Computed values

According to PBE, a (112̄0)-oriented Zn₂SSe surface (P3m1) (slab thickness = 9.9 Å) has a surface energy σ of 0.29 J m⁻².

According to LDA, a sheet of CdI2-type MgI2 (P-3m1) (4 layers) has a computed band gap E_g of 3.43 eV.

At the PET-OMat-S (machine-learned potential) level, AlInGa4P3As3 (P1) shows a bulk modulus B of 64 GPa.

At the PBE level, the (100) facet of magnesium zinc oxide MgZn₂O₃ (C2) (slab thickness = 14.5 Å) shows a surface energy σ of 1.24 J m⁻².

According to rVV10, the titanium iron iodide TiFeI₆ (R3) has an atomic volume of 34.8 A^3/atom.

At the PBE level, a (101̄1)-oriented rubidium oxide surface (R3̄m) (slab thickness = 14.6 Å) shows an average distance from each atom to its closest neighbor of 2.732 Å, a slab thickness between the outermost nuclei of 13.22 Å and a closest atom–atom distance of 2.668 Å.

According to MACE-MPA-0 (machine-learned potential), Mn3Co3AsP2 (P-62m) has an atomic volume of 12.0 A^3/atom.

According to PBE, the (110) facet of hafnium zirconium nitride HfZr₂N₃ (I4/mmm) (slab thickness = 4.6 Å) has a computed band gap E_g of 0.00 eV.

According to LDA, the (010) facet of chromium tantalum nitride CrTaN₂ (Cm) (slab thickness = 4.1 Å) (remark: not the ground state; doubtful: it includes the strain energy of another functional's geometry) has a surface energy σ of 1.97 J m⁻².

According to PBEsol, the gold silver iodide AuAgI₂ (R3m) has an atomic volume of 32.9 A^3/atom.

According to PBEsol, neutral V_Ti in rutile titanium dioxide (supercell size: 24 atoms) (remark: doubtful: the moment doesn't fit the electron count, so bands are partly filled on this k-mesh) has a net spin magnetic moment per cell of 1.505 Bohr magnetons and a maximum local spin moment of 0.277 Bohr magnetons.

At the PBEsol level, neutral Si_Ta in tantalum niobium silicide Ta₂NbSi₆ (C222) (supercell size: 36 atoms) shows a DOS within ~0.4 eV of E_F of 0.324 states/eV per atom.